[GGA-PBEsol] single tungsten adatom on titanium (0001) subjected to 3% in-plane biaxial compression (remark: not checked against measurements; a lower route may have been missed; functionals disagree on its spin; the clean slab's structure differs between functionals): hopping barrier along the easiest diffusion direction = 0.258 eV